Calculated properties

When Al on Ga's site next to Ca on Ga's site in wurtzite GaN in P63mc (charge +1, spin 1, about C1 symmetry, nucleus: Ga with 4 N at 1.92 to 1.96 Å, 1.96 Å from the atom with the most spin, mean of 2 alike) is calculated with r2SCAN on HSE06 geometries, the nuclear quadrupole coupling constant (NQCC) of gallium-69 is 16.9 MHz and the Voronoi spin population of the atom is -0.007 electrons.